When TiCuAl3 (I4mm) is calculated with DFT-r2SCAN (remark: doubtful: the average over energy may be far from the value at the Fermi level itself, and can even change the other way), the average DOS within approximately ±0.2 eV of the Fermi level is 0.321 states/eV per atom.

We ran DFT-HSE06 on Ni2As (Immm) and found that its average DOS within approximately ±0.2 eV of the Fermi level is 0.361 states/eV per atom and its average vF is 6.765 10⁵ m/s.

When PdRuZr4 (#123) is calculated with LDA (VWN), the average DOS within approximately ±0.2 eV of the Fermi level is 0.847 states/eV per atom.

We ran DFT (LDA) on HfSnS2Te2 (P3m1) (+3% uniaxial strain along [11-20], other dimensions held) and found that its average DOS within approximately ±0.2 eV of the Fermi level is 0.227 states/eV per atom.

We ran DFT-PBEsol on AlCo (#59) and found that its average DOS within approximately ±0.2 eV of the Fermi level is 0.867 states/eV per atom, its average vF is 2.097 10⁵ m/s, its spin polarization near the Fermi level is -9.00 % and its maximum spin magnetic moment on a single atom is 0.109 μ_B.

We ran SCAN+rVV10 on PdAuNiSn (P3m1) and found that its average DOS within approximately ±0.2 eV of the Fermi level is 0.469 states/eV per atom and its average vF is 4.975 10⁵ m/s.

We ran PBEsol+SOC on AuNiSr4 (#123) and found that its average DOS within approximately ±0.2 eV of the Fermi level is 0.637 states/eV per atom.

We ran DFT (LDA) on Co3IrNb2 (#166) and found that its average DOS within approximately ±0.2 eV of the Fermi level is 1.565 states/eV per atom.

When AgCu3 (#47) is calculated with DFT-r2SCAN, the average DOS within approximately ±0.2 eV of the Fermi level is 0.293 states/eV per atom, the direction-averaged Drude plasma frequency is 8.610 eV and the ρ × λ (directional average) is 7.705 10⁻¹⁶ Ω m².

We ran N12 on Y2AgCu (P4/mmm) and found that its average DOS within approximately ±0.2 eV of the Fermi level is 0.622 states/eV per atom and its average vF is 5.301 10⁵ m/s.

When CNTiV (#160) (pressurized to 7.5 GPa) is calculated with DFT-r2SCAN, the average DOS within approximately ±0.2 eV of the Fermi level is 0.397 states/eV per atom and the average vF is 4.501 10⁵ m/s.

We ran DFT-PBEsol on ZrCuGe (P-62m) and found that its average DOS within approximately ±0.2 eV of the Fermi level is 0.567 states/eV per atom, its isotropic shear modulus μ (Hill approximation) is 77.25 GPa, its E_VRH is 196.8 GPa, its elastic constant C11 is 220.9 GPa, its elastic constant C12 is 95.52 GPa and its elastic constant C13 is 111.3 GPa.

We ran DFT-r2SCAN on VW (#227) (-0.75% (111) biaxial strain) and found that its average DOS within approximately ±0.2 eV of the Fermi level is 0.893 states/eV per atom, its average vF is 5.097 10⁵ m/s, its strain energy per atom is 1.277 meV per atom and its mean in-plane stress σ∥ (positive = tensile) is -1.905 GPa.

We ran DFT (LDA) on Si3TaTi2 (#10) and found that its average DOS within approximately ±0.2 eV of the Fermi level is 0.676 states/eV per atom.

We ran LDA (VWN) on S2Se4W2Zr (#164) and found that its average DOS within approximately ±0.2 eV of the Fermi level is 0.347 states/eV per atom.

We ran DFT (LDA) on Co2GeNi2Ti (#99) and found that its average DOS within approximately ±0.2 eV of the Fermi level is 1.059 states/eV per atom.

When CMo2NTa2 (#164) is calculated with DFT (LDA), the average DOS within approximately ±0.2 eV of the Fermi level is 0.569 states/eV per atom.

When F6MnTl (#148) is calculated with rMS-RPBEl, the average DOS within approximately ±0.2 eV of the Fermi level is 0.277 states/eV per atom, the spin polarization near the Fermi level is 99.31 % and the maximum spin magnetic moment on a single atom is 3.569 μ_B.

We ran DFT (LDA) on InLi2 (#63) and found that its average DOS within approximately ±0.2 eV of the Fermi level is 0.261 states/eV per atom.

When Ga5N2P2Sb (#160) is calculated with optB88-vdW (remark: doubtful), the average DOS within approximately ±0.2 eV of the Fermi level is 0.171 states/eV per atom.

We ran DFT-r2SCAN on Co4Fe3Ge (#123) (pressurized to 2 GPa) and found that its average DOS within approximately ±0.2 eV of the Fermi level is 0.273 states/eV per atom, its spin polarization near the Fermi level is 12.70 % and its maximum spin magnetic moment on a single atom is 3.151 μ_B.

We ran DFT-r2SCAN on B3AlAsSb3 (R3m) (on the lattice of B3AlPSb3) and found that its average DOS within approximately ±0.2 eV of the Fermi level is 0.146 states/eV per atom.

When Zr4AgZn (P4/mmm) is calculated with rMS-RPBEl, the average DOS within approximately ±0.2 eV of the Fermi level is 0.806 states/eV per atom.

When TaCr2 (Fd-3m) (-1% uniaxial strain along [111]) is calculated with LAK, the average DOS within approximately ±0.2 eV of the Fermi level is 0.781 states/eV per atom, the strain energy per atom is 1.177 meV per atom and the uniaxial stress (+ tensile, − compressive) is -2.621 GPa.